With DFT-PBEsol, we obtain for Ba1 Hg1 Pb1 in C2/m a lattice parameter a of 12.00 Å, a unit cell dimension b of 5.248 Å, a lattice parameter c of 8.421 Å, a crystal density of 9.447 g/cm^3, an average nearest-neighbor distance ⟨dNN⟩ of 3.165 Å and a lattice angle β of the conventional cell of 133.7 °.

Calculations on Co1 Ge1 Ni1 Si1 in Pmc2_1 with DFT-PBEsol yield a lattice parameter a of 3.216 Å, a unit cell dimension b of 5.822 Å, a lattice parameter c of 5.234 Å, a crystal density of 7.399 g/cm^3, an average nearest-neighbor distance ⟨dNN⟩ of 2.283 Å and a minimum nearest-neighbour distance of 2.271 Å.

Calculations on a Cl_Te center (site 1 of 2) in S1 Se1 Te2 W2 in P3m1 (1 out of 8) with r2SCAN+rVV10 yield a lattice parameter a of 3.355 Å, a lattice parameter c of 13.48 Å, a mean dopant-site bond length (CN = 3) of 2.490 Å and an atomic volume change ΔΩ/Ω0 of -1.679 %.

With rev-vdW-DF2, we obtain for Nb1 S2 Se2 W1 in P-6m2 a lattice parameter a of 3.296 Å and a lattice parameter c of 12.67 Å.